* gaseous RuH2⁺, quartet, rearranged, cation of: ruthenium dihydride: B2GP-PLYP-D3(BJ)//ωB97X-D3(BJ) (remark: the doublet is spin-contaminated, so the true gap may differ much) relative electronic energy of the doublet state (quartet = 0) 0.64 eV
* C segregated at the Σ5 (310)[001] symmetric tilt grain boundary in fcc Ir, replacing iridium 1.0 Å from the grain-boundary plane, one solute atom for every 0.94 nm²: r²SCAN (remark: this method missed its lab check; the solute relaxes over 1 Å off that site) segregation energy with respect to the interstitial solute in bulk Ir (negative if bound) -0.70 eV
* alpha-GeTe (R3m), Zr on Ge's site: r²SCAN+rVV10 with HSE06 band edges (remark: a further charge may be stable; this method missed its lab check) highest thermodynamically stable charge state 2 e, lowest charge state that is stable 0.00 e
* the reaction Si2* → 2 Si* on Si-terminated IrSi(011) (axes b < a < c): r²SCAN+rVV10//rev-vdW-DF2 (remark: not checked against measurements) ΔEr (each adsorbed species calculated separately) -0.23 eV
* YAu2Si2 (I4/mmm): RPBE + Boltzmann transport (remark: the same calculation in r2SCAN missed its lab check) ρph along the a axis at 673 K 46.0 μΩ·cm, electrical resistivity due to phonon scattering at 673 K, current along c 42.2 μΩ·cm, average electrical resistivity over crystal directions at 673 K, phonon scattering only 44.7 μΩ·cm
* La in place of Hf at the head-to-tail 90° domain wall on (011) in polar orthorhombic (Pca21) HfO2, a twin that exchanges b and c, by the operation (a,c,b), charge -1, defect at (0, 0, 0) of the non-polar parent's cell, one defect per 74 Å² of wall, wall moving with oxygen staying in its cation tetrahedron: LDA on r²SCAN+rVV10 geometries (remark: not checked against measurements) DW migration barrier, defect-free, same wall area 0.088 eV
* gas-phase formation of F⁻ and CF2CH2OH from the loosely held adduct CF3CH2OH⁻, parent molecule: 2,2,2-trifluoroethanol: ωB97M-V//ωB97X-D3(BJ) (remark: not checked against measurements; the ion is at best metastable) fragmentation energy at 0 K 1.81 eV
* c-silicon, substitutional N impurity neighboring a single vacancy, energetically preferred configuration in each charge state: HSE06 (remark: the spin is unsure) lowest of the three principal elastic dipole components, charge -1, Fermi level pinned to the VBM (positive = lattice dilation) -43.6 eV, elastic dipole tensor, middle principal component, q = -1, EF at VBM, positive if the defect expands the lattice -24.5 eV, largest principal value of the elastic dipole tensor in charge state -1 with the Fermi level at the VBM (positive for lattice expansion) -7.7 eV
* bare Cu(111), inhibitor layer of pyrrole (bound by pyrrole → C4H4N* + ½ H2), 1.48 nm² cell: optB88-vdW//r²SCAN+rVV10 (remark: r2SCAN+rVV10 missed its lab check on layers' densities and losses) stepwise reaction energy per added molecule for a coverage increase from 0 to 0.7 molecules/nm² -0.16 eV, stepwise reaction energy per added molecule for a coverage increase from 0.7 to 1.3 molecules/nm² -0.17 eV, stepwise reaction energy per added molecule for a coverage increase from 1.3 to 2 molecules/nm² -0.17 eV, stepwise reaction energy per added molecule for a coverage increase from 2 to 2.7 molecules/nm² -0.11 eV, stepwise reaction energy per added molecule for a coverage increase from 2.7 to 3.4 molecules/nm² -0.29 eV
* the reaction Ta(CH3CH(CH2)CH3)(CH3)3Cl* → Ta(CH3C(CH2)CH3)(CH3)3Cl* + H* on Al-terminated Al3Ta(110): harmonic transition-state theory on optB88-vdW//rev-vdW-DF2 (remark: the same calculation in rev-vdW-DF2 missed its lab check on barriers; further bonds break past the saddle) log10 k_fwd (s⁻¹) at 200 °C 3.2, log10 k_fwd (s⁻¹) at 300 °C 5.0, log10 k_fwd (s⁻¹) at 400 °C 6.3, lg(k_rev/s⁻¹) at 300 °C, site-normalised, unit coverages 9.7
* AlH(CH3)Cl on Al-terminated θ-CuAl2(001): rev-vdW-DF2 zero-point energy change on adsorption (ΔZPE) 0.04 eV, Δφ on adsorption at 1.46 nm² per adsorbate 0.04 eV, largest harmonic frequency of the adsorbed species 3017 1/cm
* one Zn atom on suspended graphene with a V2 defect whose 4 dangling-bond atoms are exchanged alternately for N and O: RPBE on r²SCAN+rVV10 geometries (remark: the same calculation in r2SCAN+rVV10 missed its lab check) binding energy at the global-minimum site with respect to the free atom, positive if bound -0.35 eV, energy at the top of the pass-through barrier, relative to the atom far from the sheet 0.57 eV, relative energy of the deepest site (zero: adatom on pristine sheet) 0.25 eV, ΔETS for passing through the sheet (ref. adatom on pristine sheet) 0.47 eV
* pair of neutral V and Cu atoms in vacuum, state: lowest found, energy reference: free atoms: scalar-relativistic Hartree-Fock (remark: not checked against measurements) interaction energy at a separation of 0.2 Å 12073.2 eV, interaction energy at a separation of 0.25 Å 7317.4 eV, interaction energy at a separation of 0.3 Å 4712.4 eV, interaction energy at a separation of 0.35 Å 3207.7 eV, interaction energy at a separation of 0.4 Å 2283.3 eV, interaction energy at a separation of 0.45 Å 1617.8 eV
* the aqueous cleavage of the Si-O bond of SiH2(OH)-OSiH3 (a cluster model of hydrogen silsesquioxane) by HF, 3 further explicit waters, etchant at 1 mol/L, associative path: B3LYP-D4/C-PCM (remark: this method missed its lab check) Gibbs free energy rise ΔG (25 °C, between the two barrier-defining points of ωB97M-V) 55.0 kJ/mol
* MoSi2, (3 2 -1) surface, C11b structure, unreconstructed, vicinal to (110), third lowest-energy edge termination in PBEsol at midway chemical potentials, whose least coordinated atom is Mo with 5 neighbours, with 1 fewer Si atom per period than the crystal and its terraces would have: GGA-PBEsol (remark: not checked against measurements) surface formation energy (chemical potentials midway between the pure elements' limits) 2.97 J m-2
* a free-standing (100) film of 6 cation layers cut from brookite (Pbca) TiO2, indexed on a 9.2 × 5.4 × 5.1 Å cell, with 1 H2O taken up on each face per 28 Å² cell: r²SCAN+rVV10 (remark: the same calculation in HSE06 missed its lab check; sensitive to the arrangement of H; the k-mesh can miss a band edge) ionisation energy from the bulk band edge (mean of both faces) 7.44 eV